Calculated properties

compound & symmetry & functional & energy of mixing from HfTiO4 and HfGeO4 in the P2/c structure [meV/atom] \\
\hline
Hf2TiGeO8 & P2 & PBE & -4.261 \\